DFT results

monoclinic KZrSe2F(010) surface (space group P2_1/m), 3.8 Å thick by DFT-LDA => electron affinity 4.17 eV
monoclinic Hf2ZrS4Se2 (space group C2), freestanding sheet, number of layers: 1 by DFT-LDA => electron affinity 5.44 eV
SrPtH4 (space group Immm), (001) surface, 10.5 Å film by HSE => electron affinity 3.82 eV
tetragonal rubidium lithium fluoride RbLi2F3(100) surface (space group I4/mmm), 3.8 Å thick by GGA-PBEsol => electron affinity 1.12 eV
NiRhF6 (space group R-3), (10-10) surface, 4.3 Å film by r²SCAN => electron affinity 7.76 eV
monoclinic In2B2PAs3(010) surface (space group Cm), 9.3 Å thick by GGA-PBEsol => electron affinity 4.09 eV
orthorhombic barium strontium zinc phosphide BaSrZnP2(010) surface (space group Cmc2_1), 8.3 Å thick by HSE => electron affinity 1.27 eV
tetragonal Tl2SeI4(101) surface (space group I4/mmm), 11.7 Å thick by r²SCAN => electron affinity 4.01 eV